When the ErAs/AlN(000-1) interface is calculated with DFT (r2SCAN), the interfacial energy is 1.67 J m⁻².
When TiZn3 on GaN(0001) is calculated with DFT (r2SCAN), the interfacial energy is 0.43 J m⁻².
We ran DFT (r2SCAN) on ScRu on BeTe(001) and found that its interfacial energy is -0.30 J m⁻².
We ran DFT (r2SCAN) on the Pb/N-terminated diamond(100) interface and found that its interfacial energy is 3.64 J m⁻².
We ran DFT (r2SCAN) on the Ru2P/GaN(10-10) interface and found that its interfacial energy is 1.64 J m⁻².
We ran DFT (r2SCAN) on the NbAl3/AlGaAs2(110) interface and found that its interfacial energy is 1.32 J m⁻².
We ran DFT (r2SCAN) on the ZrNi/4H-SiC(000-1) interface and found that its interfacial energy is 1.21 J m⁻².
We ran DFT (r2SCAN) on TiN on AlN(0001) and found that its interfacial energy is 1.29 J m⁻².
When PdGa5 on ZnO(10-10) is calculated with DFT (r2SCAN), the interfacial energy is 0.41 J m⁻².
When MgIn on 6H-SiC(000-1) is calculated with DFT (r2SCAN), the interfacial energy is 1.39 J m⁻².
When the VCoSi/AlGaN2(0001) interface is calculated with DFT (r2SCAN), the interfacial energy is 2.52 J m⁻².
We ran DFT (r2SCAN) on Y2Au on Ga2AsSb(110) and found that its interfacial energy is -1.21 J m⁻².